DFT results

crystal; space group; case; theory; result
HfTi2C(100) surface; Cmmm, orthorhombic; 6.9 Å thin film; PBEsol+DMFT; "long-time d-shell moment in the paramagnet (maximum over sites) 0.201 μB; maximum short-time (τ = 0) d-shell moment 1.581 μB; m*/m_band 1.132"
LiMn3S4F2; P-3m1, trigonal; Cl_S center (3-fold site), 1 out of 12; PBEsol+DMFT; "long-time d-shell moment in the paramagnet (maximum over sites) 4.641 μB; maximum short-time (τ = 0) d-shell moment 4.679 μB"
FeCo4; -; (0001)-oriented film, parent-cubic {111} orientation, thickness of about 8 Å, with replacement of the outermost cobalt by nickel; PBEsol+DMFT; "long-time d-shell moment in the paramagnet (maximum over sites) 2.028 μB; maximum short-time (τ = 0) d-shell moment 2.482 μB"
MnAl; Pm-3m, cubic; Mg_Mn center, 1 out of 16; PBEsol+DMFT; "long-time d-shell moment in the paramagnet (maximum over sites) 2.684 μB; maximum short-time (τ = 0) d-shell moment 3.035 μB"
TiVCoAl; -; (110)-oriented film, ~8 Å thick, outermost Al replaced by Ga; PBEsol+DMFT; "long-time d-shell moment in the paramagnet (maximum over sites) 2.636 μB; maximum short-time (τ = 0) d-shell moment 3.016 μB"
MnPSe4; C2/m, monoclinic; 2D sheet, layer count 1; PBEsol+DMFT; "long-time d-shell moment in the paramagnet (maximum over sites) 2.656 μB; maximum short-time (τ = 0) d-shell moment 3.002 μB"
BaLaNiBiO6; Cm, monoclinic; Mo_Bi center, 1 out of 4; PBEsol+DMFT; "long-time d-shell moment in the paramagnet (maximum over sites) 1.785 μB; maximum short-time (τ = 0) d-shell moment 1.857 μB"
LaCoIn5; P4/mmm; Mn substituting for Co, 1 in 4; PBEsol+DMFT; "long-time d-shell moment in the paramagnet (maximum over sites) 3.081 μB; maximum short-time (τ = 0) d-shell moment 3.322 μB"
MnPdCo5Ni; Amm2, orthorhombic; -; PBEsol+DMFT; "long-time d-shell moment in the paramagnet (maximum over sites) 3.338 μB; maximum short-time (τ = 0) d-shell moment 3.557 μB"
Zr3AgZn2; P4/mmm, tetragonal; substitutional vanadium on the Zr site (13-fold site), 1 out of 12; PBEsol+DMFT; "long-time d-shell moment in the paramagnet (maximum over sites) 1.983 μB; maximum short-time (τ = 0) d-shell moment 2.686 μB"
HfTi3C2N2; R-3m, rhombohedral; Hf_Ti× center (next to 3 C and 3 N), 32-atom supercell; PBEsol+DMFT; "long-time d-shell moment in the paramagnet (maximum over sites) 0.129 μB; maximum short-time (τ = 0) d-shell moment 1.472 μB"
LiFePb2O6; R3, rhombohedral; -; PBEsol+DMFT; "long-time d-shell moment in the paramagnet (maximum over sites) 1.325 μB; maximum short-time (τ = 0) d-shell moment 1.901 μB"
NiPt5Al2; I4/mmm; -; PBEsol+DMFT; "long-time d-shell moment in the paramagnet (maximum over sites) 0.451 μB; maximum short-time (τ = 0) d-shell moment 1.042 μB; m*/m_band 1.590"
SrNiCu2; R-3m, rhombohedral; -; PBEsol+DMFT; "long-time d-shell moment in the paramagnet (maximum over sites) 0.114 μB; maximum short-time (τ = 0) d-shell moment 0.941 μB; m*/m_band 1.298"
Ti; P6/mmm; -; PBEsol+DMFT; "long-time d-shell moment in the paramagnet (maximum over sites) 0.127 μB; maximum short-time (τ = 0) d-shell moment 1.694 μB; m*/m_band 1.212"
BaInCrF6; P3m1, trigonal; In_i× center, 54-atom supercell; PBEsol+DMFT; "long-time d-shell moment in the paramagnet (maximum over sites) 3.850 μB; maximum short-time (τ = 0) d-shell moment 3.898 μB"